Simulation summary

When the reaction Ru(CH2CHCHCH2)(PhEt)* + O* → Ru(CH2CHCHCH2)* + cyclo[C(CH2CH3)CH(O)CHCHCHCH]* on Ru(10-11) (PhEt: ethylbenzene) is calculated with r2SCAN+rVV10//rev-vdW-DF2 (remark: this method puts whole depositions too far uphill), the reaction energy with each species adsorbed separately is 0.93 eV.

When the reaction CH2NH* → CHNH* + H* on Ru/Si-terminated CsCl-type RuSi(110) is calculated with optB88-vdW//rev-vdW-DF2 (remark: not checked against measurements), the reaction energy with each species adsorbed separately is 0.19 eV.